Computed values

r²SCAN predicts that RbLaO2 (R-3m) has a density of 5.38 g/cm³, an energy above competing phases of -102 meV/atom and a cohesive energy of 5.42 eV/atom.

r²SCAN gives GaRu4W2Sb (P4/mmm) a largest atomic moment of 0.57 μB, a magnetisation of 0.10 T, a size of the spin polarisation at Fermi level of 39 % and a lead of parallel spins over the best other order of 6 meV per magnetic atom.

r²SCAN predicts that caesium arsenide (Cs3As) (Fm-3m) has a density of 4.54 g/cm³ and a cohesive energy of 1.62 eV/atom.

GGA-PBEsol gives LuRh6SbAs3 (P-6m2) a formation energy of -0.66 eV per atom.

r²SCAN predicts that LaNi4B (P6/mmm) has a density of 8.26 g/cm³, an energy above competing phases of -4 meV/atom, a cohesive energy of 5.17 eV/atom and a states at Fermi level of 0.40 per eV per atom.

HSE06 with spin-orbit coupling gives CaAuSb (P63/mmc) a narrowing of HSE06's band gap by spin-orbit coupling of 0.00 eV.

r2SCAN+rVV10 predicts that magnesium telluride (MgTe) (Pnnm) has a density of 3.74 g/cm³ and a cohesive energy of 3.15 eV/atom. In the lab, MgTe (phase not stated) shows a density of 3.86 g/cm³ and a cohesive energy of 571 kJ/mol (heats of formation).

a study of an altermagnet's splitting in HSE06 (with r2SCAN+U+rVV10's k-mesh correction) predicts that Cr2Cs2Cl5F (Cc) has a mean altermagnetic splitting in HSE06 of 0.090 eV.

r²SCAN gives PbFCl-type calcium bromide fluoride (P4/nmm) a density of 3.71 g/cm³, an energy above competing phases of -24 meV/atom and a cohesive energy of 4.73 eV/atom.

r2SCAN+U gives PdNi3O4 (Pm-3m) a largest atomic moment of 1.68 μB, a magnetisation of 0.00 T and a lead of parallel spins over the best other order of -89 meV per magnetic atom.

r²SCAN predicts that Ti2FeNaO6 (Amm2) has a net magnetic moment of 0.00 μB per atom.

GGA-PBE predicts that Cu4FeS5 (I-4) has a density of 4.42 g/cm³, an energy above competing phases of 14 meV/atom, a cohesive energy of 3.71 eV/atom and a states at Fermi level of 0.51 per eV per atom.

r²SCAN gives ordered Na0.2Li0.8Cl (C2/m) a net magnetic moment of 0.00 μB per atom.

r2SCAN+U predicts that V7Ti2O11 (P1) has a theoretical band gap of 0.46 eV.

r2SCAN+rVV10 gives TaNaCs2Te4 (C2) a density of 4.67 g/cm³, an energy above competing phases of 37 meV/atom and a cohesive energy of 3.53 eV/atom.

r²SCAN gives W4TaC5 (R-3m) (treated as non-magnetic) a bulk modulus of 385 GPa.

r²SCAN gives PtTlO3 (Fd-3m) a formation energy of -0.68 eV per atom.

r2SCAN+rVV10 gives CdZnCl4 (Pmn21) a density of 3.72 g/cm³ and a cohesive energy of 2.75 eV/atom.

r²SCAN predicts that CdCuK2F6 (P4/mmm) has a formation energy of -2.51 eV per atom.

GGA-PBE predicts that LiF3 (I-4m2) has a formation energy of -1.39 eV per atom.

HSE gives AlCuLi4Se4 (I-42m) a theoretical band gap of 3.12 eV.

r2SCAN+rVV10 gives YNaCl4 (P2/m) a volume of 26.7 Å³ per atom.

GGA-PBE predicts that ZnNiLa (P-62m) has a formation energy of -0.39 eV per atom.

HSE06 with spin-orbit coupling predicts that 2H-molybdenum ditelluride (P63/mmc) has a theoretical band gap of 1.15 eV. In the lab, MoTe2 (P63/mmc) shows a band gap of 1.0 eV (2H).

r²SCAN gives Mo3S4 (P21/m) a net magnetic moment of 0.00 μB per atom.

HSE predicts that SrNaAs (F-43m) has a theoretical least direct gap of 2.13 eV.

r2SCAN+U gives VK2IO7 (P-1) a density of 3.44 g/cm³.

GGA-PBEsol gives Al5Rb2Cs2F19 (P4/mmm) (compare: mixture) a volume in PBEsol of 14.28 Å³ per atom and a formation energy in PBEsol of -3.355 eV per atom.

r²SCAN predicts that Cu3O4 (Pm-3n) has a density of 5.87 g/cm³, a cohesive energy of 3.81 eV/atom and a states at Fermi level of 0.45 per eV per atom.

r2SCANh gives CdBaSe2 (I4/mcm) a volume of 28.0 Å³ per atom.

r²SCAN gives potassium pentazolate (KN5) (Cmcm) a formation energy of 0.03 eV per atom.

r²SCAN gives PbPt2Rb2 (Ibam) a density of 7.06 g/cm³, a cohesive energy of 3.12 eV/atom and a states at Fermi level of 0.45 per eV per atom.